| Compound | Space group | System | Functional | Remark | Result |
|---|---|---|---|---|---|
| the gas-phase ligand exchange ScCl3 + Si(CH3)3(N(CH3)2) → Sc(N(CH3)2)Cl2 + SiCl(CH3)3 | - | - | transition-state theory with Eckart tunneling on r²SCAN-D4//ωB97X-D3(BJ) | not checked against measurements; overstated, as the saddle lies below the reactants; the pair may be trapped as a complex | log10 of the high-pressure-limit rate constant (cm³ molecule⁻¹ s⁻¹) at 100 °C -17.7; log10 of the high-pressure-limit rate constant (cm³ molecule⁻¹ s⁻¹) at 200 °C -17.4; log10 of the high-pressure-limit rate constant (cm³ molecule⁻¹ s⁻¹) at 300 °C -17.2; log10 of the high-pressure-limit rate constant (cm³ molecule⁻¹ s⁻¹) at 400 °C -17.0 |
| bare Ru(0001) surface | - | band of the in-plane vibration of H bonded to three Ru (mixed with the bend of NH bonded to three Ru; 2 modes per cell) at the reacting site after the step NH2* → NH* + H* (earlier: NH2 is adsorbed alone), supercell cross-section 1.0 nm² | r²SCAN+rVV10 | such values missed their lab check in r2SCAN+rVV10; the product may have lower forms | minimum harmonic wavenumber among the band's modes 720 cm⁻¹; harmonic frequency ω of the band's highest-frequency mode 743 cm⁻¹ |
| amorphous Si₃N₄ surface terminated with 4.3 NH₂ and 4.3 NH groups per nm² | - | band of the bend of NH bonded to Hf and Si (mixed with the Si-N stretch of NH bonded to Hf and Si; Hf-N stretch of NH bonded to Hf and Si; one mode per cell) at the reacting site after the step N-H* + HfCl4 → N-HfCl3* + HCl, supercell cross-section 1.2 nm² | r²SCAN+rVV10 | such values missed their lab check in r2SCAN+rVV10; one small patch, and a learned potential made the glass; the product may have lower forms | ω_harm 940 cm⁻¹ |
| Ni₂Si | #62 | vanadium on the Ni site, energetically preferred site among the inequivalent ones | r²SCAN | not checked against measurements | solution energy of V relative to bulk V and bulk Ni 0.51 eV |
| amorphous oxide with a metal composition of In:Ga:Zn = 2:1:1 | - | Ga atom (bonded to 4 O; 3.70 Å from the defect) at interstitial H (charge -1; as H on metal; nearest metals In at 1.8 Å, In at 2.7 Å, Zn at 2.8 Å, Zn at 2.9 Å and Zn at 3.5 Å) | HSE06 on r²SCAN geometries | such values missed their lab check; a learned potential made the glass; usually not the lowest form at this charge; the sign means little, as η is near 1 | C_Q (e²qQ/h) of ⁷¹Ga -10.6 MHz |
| aqueous equilibrium [Au(H2O)2]⁺ + C10H12N2O8⁴⁻ ⇌ [Au(C10H13N2O8)(OH)]³⁻ + H2O | - | ligand, in any protonation state: ethylenediaminetetraacetate | ωB97M-V/C-PCM//B3LYP-D4 with no outer waters | the same calculation in ωB97M-V/SMD missed its lab check | base-10 logarithm of the binding constant K at 25 °C 28.2 |
| zincblende SeZn | #216 | Sn on the Zn site (Sn(Zn)), N↑ − N↓ equivalent to 0 μB at q = +2 and 1 μB at q = +1 | HSE06 | from an extrapolated curve; such barriers missed their lab check, and real ones can be far lower | classical barrier to electron trapping by the defect in charge state +2, from configuration-coordinate curves 0.26 eV |
| Rh | #225 | (111) cleavage through a layer of substitutional Te on Rh sites, Γ_Te = 4.0 nm⁻² (1 per 4 primitive 2D cells), cell charge q = 0, cleaved between atomic planes spaced by 2.19 Å | RPBE on rescaled r²SCAN geometries | not checked against measurements | change in the work of rigid separation from the pure host value, per tellurium atom -1.63 eV; critical stress σc for rigid cleavage, estimated at the r²SCAN peak-stress opening 22.0 GPa; relative change in maximum cleavage stress with respect to the pristine crystal, estimated at the separation where the r²SCAN traction peaks -26.1 % |
| gas-phase protolysis Ti(N(CH3)2)2Cl2 + N2H4 → Ti(N(CH3)2)2(NH2NH)Cl + HCl | - | - | ωB97M-V//ωB97X-D3(BJ) | this method missed its lab check on activation energies; DFT didn't confirm the whole path | 298 K enthalpy of the transition structure for elementary step 1 of 2 on the singlet PES relative to infinitely separated reactants 7.5 kJ/mol |
| single interstitial Pd atom in a-Ru₃₇Ta₃₇N₂₆ | - | initial guess: largest voids, structure relaxed, mean across sites | RPBE on r²SCAN geometries | the same calculation in r2SCAN missed its lab check; a learned potential made the glass; single hops understate the barrier to diffusion | single-hop diffusion barrier, easiest hop 1.58 eV; E_sol at the TS of the minimum-barrier hop (vs. bulk Pd) 2.39 eV |
| gaseous FeF(CO)3 | - | name: tricarbonylfluoroiron | binary-encounter-Bethe (BEB) theory on G0W0 levels//ωB97X-D3(BJ) | not checked against measurements; a ground state's spin is unsure | maximum total electron-impact ionization cross section 14.1 Å²; electron energy at the ionization cross section maximum 102 eV |
| indium zinc oxide (amorphous, 1 In per 5 Zn) | - | Zn atom (bonded to 4 O at 1.91 to 2.04 Å) (the lower in coupling of 2 such), melt-quench model no. 4, without defects | LAK on r²SCAN geometries | such values missed their lab check; a learned potential made the glass | ⁶⁷Zn quadrupole coupling constant (C_Q) 16.3 MHz |
| Si(111)(2×2) + 11.7 F/nm², adsorbed on the bare adatom–rest-atom surface | - | reaction 1/2 F2(g) → F(surface), 1.53 nm^2 surface supercell | HSE06//r²SCAN+rVV10 | r2SCAN+rVV10 missed its lab check on metals; a rebuilt layer, which a real surface needn't reach | mean ΔE_rxn from zero up to this coverage -4.59 eV; interval-averaged reaction energy (coverage from 10.4/nm² to the current coverage) -4.45 eV |
| (101) surface of α-cristobalite SiO₂ with 4.9 Q³ silanols per nm² | - | reaction O-Sn(NMe2)(OH)2* + H2O → O-Sn(OH)3* + HNMe2 (co-reactant's ligand exchange; following O-H* + Sn(NMe2)4 → O-Sn(NMe2)3* + HNMe2 and then O-Sn(NMe2)3* + H2O → O-Sn(NMe2)2(OH)* + HNMe2 and then O-Sn(NMe2)2(OH)* + H2O → O-Sn(NMe2)(OH)2* + HNMe2; the grafted Sn is bonded to one O of the surface), slab area 1.63 nm² per cell | HSE06-D3(BJ)//r²SCAN+rVV10 with a CCSD(T) cluster correction | r2SCAN+rVV10 missed its lab check on barriers | activation energy from the adsorbed state 0.36 eV; barrier height measured from the separated reactants -0.27 eV; backward activation energy from the adsorbed product complex 1.03 eV; overall Ea (max. rise from any state to a later state, incl. desorption) 1.30 eV |
| indium gallium oxide (amorphous, 1 In per 2 Ga) | - | O atom (bonded to 3 Ga; 3.67 Å from the defect) at an O vacancy holding one H (charge -1; as H on metal; the missing O was bonded to 1 In and 3 Ga; nearest metals Ga at 1.7 Å, Ga at 1.9 Å, Ga at 2.2 Å, In at 2.5 Å and Ga at 3.4 Å) | r²SCAN | such values missed their lab check; a learned potential made the glass; it may ionize in a larger cell; metals trap two of the electrons, and in HSE06 such forms are almost never as stable as charge +1; the sign means little, as η is near 1 | ¹⁷O QCC (C_Q) -2.74 MHz; asymmetry ηQ of the quadrupole coupling tensor 0.93 |
| β-Ga2O3 | C2/m | Fe on Ga's site next to Mg on Ga's site, charge -1, spin 5/2, on the Ga site with 6 O at a mean 2.00 Å and the Ga site with 6 O at a mean 2.00 Å, about C1 symmetry, nucleus: Ga with 4 O at 1.81 to 1.87 Å, 3.26 Å from the atom with the most spin | HSE06 | the isotropic part lacks core polarization | smallest-magnitude principal value of the ⁶⁹Ga hyperfine tensor 8.40 MHz; intermediate-magnitude principal value of the ⁶⁹Ga hyperfine tensor 9.05 MHz; principal value of A(⁶⁹Ga) with the greatest magnitude 11.8 MHz |
| amorphous oxide with a metal composition of In:Ga:Zn = 3:1:2 | - | O atom (bonded to 3 In and 1 Ga; to 2 In and 2 Ga without the defect; 3.57 Å from the defect) at an O vacancy (charge +2; the missing O was bonded to 2 In, 1 Ga and 1 Zn; nearest metals In at 1.9 Å, Ga at 2.0 Å, In at 2.6 Å, In at 2.9 Å and Zn at 3.2 Å) | LAK on r²SCAN geometries | such values missed their lab check; a learned potential made the glass; includes a lasting rearrangement of the glass | ¹⁷O QCC (C_Q) 2.16 MHz |
| hexagonal GaN | - | Cd-Mn pair (Cd(Ga)–Mn(Ga)), charge 0, spin 3/2, about Cs symmetry, nucleus: Ga with 4 N at 1.93 to 2.00 Å, 3.17 Å from the atom with the most spin | DD-PBE0 on HSE06 geometries | the isotropic part lacks core polarization | ⁶⁹Ga isotropic hyperfine coupling 16.5 MHz; axial hyperfine coupling constant b of ⁶⁹Ga (with A∥ = a + 2b) 0.86 MHz |
| Ge(100)-(2×1) with SH-Ge-Ge-H dimers, all oriented the same way along the row | - | reaction S-H* + InMe3 → S-InMe2* + CH4 (first ligand exchange), periodic surface cell, 1.28 nm² | ωB97M-V//r²SCAN+rVV10 | not checked against measurements | adsorption energy before reaction (negative if bound) -0.77 eV; net reaction energy including product desorption, from separated reactants to separated products -2.06 eV; reaction energy from separated reactants to adsorbed products, before desorption -2.24 eV; desorption energy of the volatile product 0.19 eV |
| the aqueous cleavage of the Si-Br bond of Si(SiH3)3-Br (a cluster model of silicon after a halogen's etch) by water | - | no further explicit waters, etchant at 1 mol/L, direct path with no adduct | DLPNO-CCSD(T)/CBS//B3LYP-D4 plus ωB97M-V/SMD solvation | this method missed its lab check; rough, as its top isn't a saddle | ΔG‡(25 °C, largest rise from reactants or any earlier minimum) 117.4 kJ/mol; log10(k_Eyring/s⁻¹) per bond at 25 °C in pure water -7.8 |
| 2H-AlN | - | Y-Zr pair (Y(Al)–Zr(Al)), charge 0, spin 1/2, about Cs symmetry, nucleus: Y with 5 N at 2.16 to 2.93 Å, part of the defect, 3.15 Å from the atom with the most spin | DD-PBE0 on HSE06 geometries | hardly checked against measurements for such a metal; the isotropic part lacks core polarization | isotropic HFCC of ⁸⁹Y 2.13 MHz; Y-89 axial HFCC b (A∥ = a_iso + 2b) -2.46 MHz |
| the aqueous reaction H2O + [SiF3(SiH2BH3)]⁻ → SiF3(OH) + [SiH3(BH3)]⁻ | - | undissociated molecules at 1 mol/L in pure water, no explicit solvent | LC-ωPBE-D3(BJ)/SMD//B3LYP-D4 | checked against only a few measurements | change in Gibbs energy on reaction at 25 °C -83.6 kJ/mol |
| the reaction CH3OH* → CH2OH* + H* on Mo(110) precovered with 3.6 PF3 per nm² | - | 1.12 nm² cell | harmonic transition-state theory on optB88-vdW//rev-vdW-DF2 | the same calculation in rev-vdW-DF2 missed its lab check on clean surfaces' barriers; any barrier to entering the layer is left out | common logarithm of the reaction probability per surface collision from the gas phase at 300 °C, layer blocking not included -0.4 |
| hydroxylated monoclinic HfO₂(-111), with 2.3 terminal OH and 2.3 bridging OH per nm² | - | reaction O-H* + O-Mg(C5H5)* → (O)2Mg* + CpH (later ligand exchange; following O-H* + MgCp2 → O-Mg(C5H5)* + CpH; the grafted Mg is bonded to two O and one OH of the surface), slab area 1.31 nm² per cell | transition-state theory on RPBE//r²SCAN+rVV10 | r2SCAN+rVV10 missed its lab check on barriers; the products lie above the transition state | log₁₀(k/s⁻¹) for barrier crossing at 100 °C 0.4; log₁₀(k/s⁻¹) for barrier crossing at 200 °C 2.9; log₁₀(k/s⁻¹) for barrier crossing at 300 °C 4.5; log₁₀(k/s⁻¹) for barrier crossing at 400 °C 5.6 |
| V_N + H near the Al₂O₃/GaN(0001) interface | - | distance from interface 1 1.5 Å, within GaN, (0001) Ga-face in contact with Al₂O₃ | HSE06 | one site in one model; a metastable level; the passivant doesn't stay bonded at the defect; includes a wider rearrangement of the stack; its depth differs with its charge; this method missed its lab check | Fermi level position above the GaN VBM where the stable charge state changes between +4 and +3 2.55 eV; Fermi level position above the GaN VBM where the stable charge state changes between +3 and +2 0.40 eV |
| Si–N bond cleavage by aqueous HF₂⁻ in the silicon nitride cluster model Si(OH)₃-NHSi(NH₂)₃ | - | associative attack at 1 molar etchant, with 3 more water molecules included explicitly | PBE0-D3(BJ)/SMD//B3LYP-D4 | this method missed its lab check; the vibrations don't confirm a saddle | Gibbs free energy change ΔG on going from the separated reactants to the second TS (Si–N scission) at 25 °C 12.6 kJ/mol |
| gaseous RhCp(vtms) | - | name: (cyclopentadienyl)(vinyltrimethylsilane)rhodium | binary-encounter-Bethe (BEB) theory on Hartree-Fock orbitals with an ωB97M-V threshold | not checked against measurements | maximum total electron-impact ionization cross section 33.2 Å²; electron energy at the ionization cross section maximum 74 eV |
| gas-phase ion-pair formation e⁻ + ScCp2(SH) → ScCp(SH)⁺ + Cp⁻ + e⁻ | - | - | PBE0-D3(BJ)//ωB97X-D3(BJ) | not checked against measurements | thermochemical threshold at 0 K 8.44 eV |
| vanadium on Sn's site in free-standing monolayer 1T-SnS2 | - | - | r²SCAN+rVV10 | such values missed their lab check | (2+/+) level relative to the valence band maximum -0.31 eV; (2+/+) level's depth below the conduction band minimum 2.27 eV; ε(+2/+1) vs. vacuum -7.43 eV; (+/0) level relative to the valence band maximum 0.34 eV; (+/0) level's depth below the conduction band minimum 1.61 eV; ε(+1/0) vs. vacuum -6.77 eV |
| aqueous conversion of [Fe(C6H4O2)(OH)(H2O)2]⁻ (distorted trigonal bipyramidal, quintet, ligand bound by 2 phenolic O) to [Fe(C6H4O2)(OH)(H2O)]⁻ (tetrahedral, quintet, ligand bound by 2 phenolic O) | - | balanced by liquid water; ligand, in any protonation state: catecholate | LC-ωPBE-D3(BJ)/SMD//B3LYP-D4 with no outer waters | not checked against measurements | ΔG°(25 °C) -6.8 kJ/mol |
| pristine Ni(111) | - | ordered monolayer of the alcohol C8H18O (R-OH → RO* + ½ H2, R = octyl), packing density 4.81 molecules/nm², 1 per supercell | optB88-vdW on rev-vdW-DF2 geometries | not checked against measurements; uncertain by about 0.2 μB | ΔM_spin of the FM slab upon adsorption 0.2 μB per molecule |
| amorphous oxide with a metal composition of In:Ga:Zn = 1:3:6 | - | O atom (bonded to 1 Ga and 3 Zn; 3.28 Å from the defect) at an O vacancy holding one H (charge -1; as H on metal; the missing O was bonded to 2 Ga and 2 Zn; nearest metals Zn at 1.8 Å, Zn at 2.2 Å, Ga at 2.7 Å, Ga at 3.1 Å and Ga at 3.4 Å) | r²SCAN | such values missed their lab check; a learned potential made the glass; it may ionize in a larger cell; metals trap two of the electrons, and in HSE06 such forms are almost never as stable as charge +1 | ¹⁷O QCC (C_Q) 3.45 MHz; asymmetry ηQ of the quadrupole coupling tensor 0.70 |